First-principles data

With DFT (r2SCAN), we obtain for BaCu2O2 (space group C2/m) an electron mass in the lightest direction of 0.14 mₑ, an electron mass in the heaviest direction of 1.01 mₑ, a density-of-states mass of the electrons of 0.31 mₑ, an electrons' distance to the next band at their edge of 1.58 eV, an electrons' least distance to the next band, among the states near their edge of 1.49 eV and a hole mass in the lightest direction of 0.23 mₑ.

Calculations on Mg4PS4Sc (space group Pm) with DFT (r2SCAN) yield an electron mass in the lightest direction of 0.15 mₑ, a density-of-states mass of the electrons of 0.70 mₑ, an electrons' distance to the next band at their edge of 1.38 eV, an electrons' least distance to the next band, among the states near their edge of 1.21 eV, a distance from the electrons' edge to the other spin's of 0.00 eV and a hole mass in the lightest direction of 0.24 mₑ.

With DFT (r2SCAN), we obtain for Br5In4Rb (space group P4/mmm) an electron mass in the lightest direction of 0.30 mₑ, an electron mass in the heaviest direction of 0.43 mₑ, a density-of-states mass of the electrons of 0.33 mₑ, an electrons' distance to the next band at their edge of 1.17 eV, an electrons' least distance to the next band, among the states near their edge of 0.73 eV and a distance from the electrons' edge to the other spin's of 0.00 eV.

Calculations on NaS2Sb (space group Cc) with DFT (r2SCAN) yield an electron mass in the lightest direction of 0.15 mₑ, an electron mass in the heaviest direction of 11.65 mₑ, a density-of-states mass of the electrons of 1.38 mₑ, an electrons' distance to the next band at their edge of 1.72 eV, an electrons' least distance to the next band, among the states near their edge of 1.52 eV and a distance from the electrons' edge to the other spin's of 0.00 eV.

Calculations on CdGeLi2O4 (space group Pmn21) with DFT (PBE) yield an electron mass in the lightest direction of 0.32 mₑ, an electron mass in the heaviest direction of 0.40 mₑ, a density-of-states mass of the electrons of 0.36 mₑ, an electrons' distance to the next band at their edge of 2.66 eV, an electrons' least distance to the next band, among the states near their edge of 2.55 eV and a hole mass in the lightest direction of 1.38 mₑ.

With a calculation of effective masses (r2SCAN on LDA's structure, without spin-orbit coupling), we obtain for chalcopyrite CaGeN2 an electron mass in the lightest direction of 0.31 mₑ, an electron mass in the heaviest direction of 0.37 mₑ, a density-of-states mass of the electrons of 0.34 mₑ, an electrons' distance to the next band at their edge of 1.02 eV, an electrons' least distance to the next band, among the states near their edge of 0.91 eV and a mean hole mass of 0.96 mₑ.

With DFT (r2SCAN), we obtain for Ba2O6PaY (space group Fm-3m) (remark: or more) an electron mass in the lightest direction of 50 mₑ and an electron mass in the heaviest direction of 50 mₑ.

Calculations on H7Sr2Y (space group Immm) with DFT (r2SCAN) yield an electron mass in the lightest direction of 0.49 mₑ, an electron mass in the heaviest direction of 2.59 mₑ, a density-of-states mass of the electrons of 1.68 mₑ, an electrons' distance to the next band at their edge of 2.24 eV, an electrons' least distance to the next band, among the states near their edge of 1.90 eV and a hole mass in the lightest direction of 0.28 mₑ.

Calculations on As4CuGaSi2 (space group I-4) with DFT (r2SCAN) yield an electron mass in the lightest direction of 0.17 mₑ, an electron mass in the heaviest direction of 0.18 mₑ, a density-of-states mass of the electrons of 0.27 mₑ, an electrons' distance to the next band at their edge of 0.81 eV, an electrons' least distance to the next band, among the states near their edge of 0.77 eV and a distance from the electrons' edge to the other spin's of 0.00 eV.

With DFT (r2SCAN), we obtain for Ca2O4Ti (space group Pmc21) an electron mass in the lightest direction of 0.54 mₑ, a density-of-states mass of the electrons of 2.10 mₑ, an electrons' distance to the next band at their edge of 0.02 eV, an electrons' least distance to the next band, among the states near their edge of 0.00 eV, a distance from the electrons' edge to the other spin's of 0.00 eV and a hole mass in the lightest direction of 5.76 mₑ.

Calculations on Cu2Lu2S3Se (space group P3m1) with DFT (r2SCAN) yield an electron mass in the lightest direction of 0.535 mₑ, an electron mass in the heaviest direction of 2.079 mₑ, a density-of-states mass of the electrons of 2.086 mₑ, an electrons' distance to the next band at their edge of 0.15 eV, a hole mass in the lightest direction of 0.448 mₑ and a hole mass in the heaviest direction of 1.227 mₑ.

Calculations on α-GaHO2 (space group Pnma) with DFT (r2SCAN) yield an electron mass in the lightest direction of 0.32 mₑ, an electron mass in the heaviest direction of 0.38 mₑ, a density-of-states mass of the electrons of 0.34 mₑ, an electrons' distance to the next band at their edge of 1.56 eV, an electrons' least distance to the next band, among the states near their edge of 1.19 eV and a hole mass in the lightest direction of 0.67 mₑ.

With r2SCAN+rVV10, we obtain for GaNi2SbZr2 (space group P-4m2) an electron mass in the lightest direction of 0.48 mₑ, an electron mass in the heaviest direction of 9.90 mₑ, a density-of-states mass of the electrons of 1.56 mₑ, an electrons' distance to the next band at their edge of 1.35 eV, an electrons' least distance to the next band, among the states near their edge of 0.66 eV and a hole mass in the lightest direction of 0.18 mₑ.

Calculations on Cu2S2SeZr (space group Pmma) with DFT (r2SCAN) yield an electron mass in the lightest direction of 0.38 mₑ, an electron mass in the heaviest direction of 0.56 mₑ, a density-of-states mass of the electrons of 0.49 mₑ, an electrons' distance to the next band at their edge of 0.27 eV, an electrons' least distance to the next band, among the states near their edge of 0.14 eV and a distance from the electrons' edge to the other spin's of 0.00 eV.

With PBE+D3, we obtain for BiBr3Ca2O2 (space group Cmcm) an electron mass in the lightest direction of 0.43 mₑ, a density-of-states mass of the electrons of 1.37 mₑ, an electrons' distance to the next band at their edge of 1.42 eV, an electrons' least distance to the next band, among the states near their edge of 1.25 eV, a hole mass in the lightest direction of 1.14 mₑ and a density-of-states mass of the holes of 5.37 mₑ.

With r2SCAN+rVV10, we obtain for ZnGa2Se4 (space group P-42m) an electron mass in the lightest direction of 0.18 mₑ, an electron mass in the heaviest direction of 0.18 mₑ, a density-of-states mass of the electrons of 0.17 mₑ, an electrons' distance to the next band at their edge of 0.61 eV, an electrons' least distance to the next band, among the states near their edge of 0.55 eV and a hole mass in the lightest direction of 0.63 mₑ.

With DFT (r2SCAN), we obtain for Br3InPb (space group R-3) an electron mass in the lightest direction of 1.12 mₑ, an electron mass in the heaviest direction of 1.47 mₑ, a density-of-states mass of the electrons of 3.87 mₑ, an electrons' distance to the next band at their edge of 0.44 eV, an electrons' least distance to the next band, among the states near their edge of 0.14 eV and a hole mass in the lightest direction of 0.80 mₑ.

With DFT (r2SCAN), we obtain for Tl2CaO2 (space group P-3m1) an electron mass in the lightest direction of 0.58 mₑ, an electron mass in the heaviest direction of 4.73 mₑ, a density-of-states mass of the electrons of 2.80 mₑ, an electrons' distance to the next band at their edge of 0.58 eV, an electrons' least distance to the next band, among the states near their edge of 0.40 eV and a hole mass in the lightest direction of 0.94 mₑ.

Calculations on BiLi5O5 (space group C2/m) with a calculation of effective masses (r2SCAN on HSE06's structure, without spin-orbit coupling) yield an electron mass in the lightest direction of 0.52 mₑ, an electron mass in the heaviest direction of 0.81 mₑ, a density-of-states mass of the electrons of 0.59 mₑ, an electrons' distance to the next band at their edge of 3.14 eV, an electrons' least distance to the next band, among the states near their edge of 3.04 eV and a distance from the electrons' edge to the other spin's of 0.00 eV.

With DFT (r2SCAN), we obtain for O7Tl4V2 (space group R-3m) an electron mass in the lightest direction of 1.31 mₑ, an electron mass in the heaviest direction of 47.69 mₑ, a density-of-states mass of the electrons of 4.75 mₑ, an electrons' distance to the next band at their edge of 0.00 eV, an electrons' least distance to the next band, among the states near their edge of 0.00 eV and a distance from the electrons' edge to the other spin's of 0.00 eV.

With DFT (r2SCAN), we obtain for HSTl (space group Cmc21) an electron mass in the lightest direction of 0.30 mₑ, an electron mass in the heaviest direction of 0.37 mₑ, a density-of-states mass of the electrons of 0.53 mₑ, an electrons' distance to the next band at their edge of 0.27 eV, an electrons' least distance to the next band, among the states near their edge of 0.00 eV and a hole mass in the lightest direction of 0.29 mₑ.

With DFT (r2SCAN), we obtain for H4Mg2Ni (space group P-421c) an electron mass in the lightest direction of 0.45 mₑ, an electron mass in the heaviest direction of 0.94 mₑ, a density-of-states mass of the electrons of 1.17 mₑ, an electrons' distance to the next band at their edge of 0.00 eV, an electrons' least distance to the next band, among the states near their edge of 0.00 eV and a distance from the electrons' edge to the other spin's of 0.00 eV.

With a calculation of effective masses (r2SCAN on HSE06+D3's structure, without spin-orbit coupling), we obtain for SSe2Zr (space group P21/m) an electron mass in the lightest direction of 0.11 mₑ, an electron mass in the heaviest direction of 4.58 mₑ, a density-of-states mass of the electrons of 0.94 mₑ, an electrons' distance to the next band at their edge of 0.40 eV, an electrons' least distance to the next band, among the states near their edge of 0.16 eV and a mean hole mass of 1.15 mₑ.

With r2SCAN+rVV10, we obtain for K2TeO3 (space group P-3) an electron mass in the lightest direction of 1.09 mₑ, an electron mass in the heaviest direction of 1.72 mₑ, a density-of-states mass of the electrons of 1.91 mₑ, an electrons' distance to the next band at their edge of 1.17 eV, an electrons' least distance to the next band, among the states near their edge of 0.76 eV and a distance from the electrons' edge to the other spin's of 0.00 eV.